Simulation summary

[r²SCAN] monoclinic ZrO2 [P21/c], N on O's site next to a vacancy of O, charge +1, on the O site with 3 Zr at 2.05 to 2.16 Å and the O site with 4 Zr at 2.15 to 2.27 Å, atom: Zr with 5 O at 2.06 to 2.27 Å and 1 N at 2.08 Å, 2.1 Å from the defect: ground-state Bader charge of Zr = 2.56 e, shift in the QTAIM atomic charge of Zr from its value in the defect-free crystal = -0.10 e